First-principles data

Calculations on a neutral Ir vacancy in intermetallic SrIrIn6 (Pmma, no. 51) (32-atom cell, chemical potentials of the pure elements) with PBEsol yield a formation energy of 1.13 eV.
With HSE06, we obtain for a neutral Ti vacancy in intermetallic TiCoAl4 (Amm2, no. 38) (36-atom cell, chemical potentials of the pure elements) (remark: doubtful: it includes the strain energy of another functional's geometry) a formation energy of 1.67 eV.
With r2SCAN-L, we obtain for a neutral Cd vacancy (next to 2 S and 2 Te) in CdHgSTe (Pm, no. 6) (24-atom cell, chemical potentials of the pure elements) (remark: doubtful: it includes the strain energy of another functional's geometry) a formation energy of 2.62 eV.
Calculations on a neutral Pd-on-Rh antisite defect (site 2 of 3) in intermetallic Y4Rh3Pd (P4/mmm, no. 123) (32-atom cell, chemical potentials of the pure elements) with PET-MAD-S 1.6 (machine-learned potential) yield a formation energy of -0.11 eV.
Calculations on a neutral Au vacancy (site 4 of 4) in intermetallic Au8In3 (C2/m, no. 12) (in the indium-rich limit, using a cell of 33 atoms) with TM (remark: doubtful: it includes the strain energy of another functional's geometry) yield a formation energy of 0.53 eV.
Calculations on a neutral P vacancy (site 1 of 2) in In7P2Sb5 (P1, no. 1) (28-atom cell, chemical potentials of the pure elements) with r2SCAN yield a formation energy of 2.48 eV.
With rev-vdW-DF2, we obtain for a neutral S vacancy in ZrSnS2Te2 (P-3m1, no. 164) (24-atom cell, chemical potentials of the pure elements) a formation energy of 3.75 eV.
Calculations on a neutral O vacancy (site 3 of 6) in magnesium gallium oxide (Mg3Ga2O6) (R3m, no. 160) (33-atom cell, chemical potentials of the pure elements) with SevenNet-0 (machine-learned potential) yield a formation energy of 4.53 eV.
Calculations on a neutral B vacancy (site 1 of 2) in Ta4B3Sn (P6_3/mmc, no. 194) (48-atom cell, chemical potentials of the pure elements) with HSE06 (remark: doubtful: it includes the strain energy of another functional's geometry) yield a formation energy of 1.93 eV.
With MS-PBEl, we obtain for a neutral P-on-Ge antisite in Zr2Cu2GeSiP2 (P-4m2) (32-atom cell, from the pure elements) (remark: doubtful: it includes the strain energy of another functional's geometry) a formation energy of -0.32 eV.
With PBEsol, we obtain for a neutral Ni vacancy in intermetallic LaNiRhSn2 (P4/nmm, no. 129) (30-atom cell, chemical potentials of the pure elements) a formation energy of 0.84 eV.
With HSE06, we obtain for a neutral Ge-on-Cd antisite defect in Na2CdGeO4 (I-4, no. 82) (40-atom cell, chemical potentials of the pure elements) (remark: doubtful: it includes the strain energy of another functional's geometry) a formation energy of 0.99 eV.